{"compound": "TaCoNiGa", "space_group": "F-43m, cubic", "method": "DFT-r2SCAN", "interband part of Im ε(ω) at a photon energy of 0.5 eV": 42, "interband part of Im ε(ω) at a photon energy of 0.75 eV": 45, "interband part of Im ε(ω) at a photon energy of 1 eV": 65, "interband part of Im ε(ω) at a photon energy of 1.25 eV": 26, "interband part of Im ε(ω) at a photon energy of 1.5 eV": 17, "interband part of Im ε(ω) at a photon energy of 2 eV": 15}
{"compound": "ZrPd", "space_group": "Cmcm, orthorhombic", "method": "DFT-r2SCAN", "interband part of Im ε(ω) at a photon energy of 0.5 eV": 64, "interband part of Im ε(ω) at a photon energy of 0.75 eV": 54, "interband part of Im ε(ω) at a photon energy of 1 eV": 43, "interband part of Im ε(ω) at a photon energy of 1.25 eV": 35, "interband part of Im ε(ω) at a photon energy of 1.5 eV": 27, "interband part of Im ε(ω) at a photon energy of 2 eV": 18}
{"compound": "ScZrCS", "space_group": "P-6m2, hexagonal", "method": "DFT-r2SCAN", "interband part of Im ε(ω) at a photon energy of 3 eV": 10, "interband part of Im ε(ω) at a photon energy of 5 eV": 8.2}
{"compound": "Ba2Ag3ZnAl4", "space_group": "P-4m2, tetragonal", "method": "DFT-r2SCAN", "interband part of Im ε(ω) at a photon energy of 3 eV": 7.5, "interband part of Im ε(ω) at a photon energy of 5 eV": 4.6}
{"compound": "NiRh", "space_group": "C2/m, monoclinic", "method": "DFT-r2SCAN", "interband part of Im ε(ω) at a photon energy of 3 eV": 14, "interband part of Im ε(ω) at a photon energy of 5 eV": 5.0}
{"compound": "Sc3MgGa2", "space_group": "P-3m1, trigonal", "method": "DFT-r2SCAN", "interband part of Im ε(ω) at a photon energy of 3 eV": 12, "interband part of Im ε(ω) at a photon energy of 5 eV": 8.5}
{"compound": "CaPdZn2", "space_group": "Cmcm, orthorhombic", "method": "DFT-r2SCAN", "interband part of Im ε(ω) at a photon energy of 0.5 eV": 59, "interband part of Im ε(ω) at a photon energy of 0.75 eV": 43, "interband part of Im ε(ω) at a photon energy of 1 eV": 61, "interband part of Im ε(ω) at a photon energy of 1.25 eV": 37, "interband part of Im ε(ω) at a photon energy of 1.5 eV": 23, "interband part of Im ε(ω) at a photon energy of 2 eV": 13}
{"compound": "MgPt6Al", "space_group": "P4/mmm, tetragonal", "method": "DFT-r2SCAN", "interband part of Im ε(ω) at a photon energy of 0.5 eV": 42, "interband part of Im ε(ω) at a photon energy of 0.75 eV": 33, "interband part of Im ε(ω) at a photon energy of 1 eV": 30, "interband part of Im ε(ω) at a photon energy of 1.25 eV": 27, "interband part of Im ε(ω) at a photon energy of 1.5 eV": 29, "interband part of Im ε(ω) at a photon energy of 2 eV": 28}
{"compound": "YbNiH3", "space_group": "Pm-3m, cubic", "method": "DFT-r2SCAN", "interband part of Im ε(ω) at a photon energy of 3 eV": 7.3, "interband part of Im ε(ω) at a photon energy of 5 eV": 5.0}
{"compound": "Hf3V4P4", "space_group": "Immm, orthorhombic", "method": "DFT-r2SCAN", "interband part of Im ε(ω) at a photon energy of 0.5 eV": 62, "interband part of Im ε(ω) at a photon energy of 0.75 eV": 51, "interband part of Im ε(ω) at a photon energy of 1 eV": 40, "interband part of Im ε(ω) at a photon energy of 1.25 eV": 37, "interband part of Im ε(ω) at a photon energy of 1.5 eV": 30, "interband part of Im ε(ω) at a photon energy of 2 eV": 22}
{"compound": "Eu3Ni4Ga4", "space_group": "I-43m, cubic", "method": "DFT-r2SCAN", "interband part of Im ε(ω) at a photon energy of 3 eV": 11, "interband part of Im ε(ω) at a photon energy of 5 eV": 5.6}
{"compound": "CaLa2As3", "space_group": "P-3m1, trigonal", "method": "r2SCAN+rVV10", "interband part of Im ε(ω) at a photon energy of 0.5 eV": 37, "interband part of Im ε(ω) at a photon energy of 0.75 eV": 16, "interband part of Im ε(ω) at a photon energy of 1 eV": 5.8, "interband part of Im ε(ω) at a photon energy of 1.25 eV": 5.7, "interband part of Im ε(ω) at a photon energy of 1.5 eV": 5.8, "interband part of Im ε(ω) at a photon energy of 2 eV": 5.3}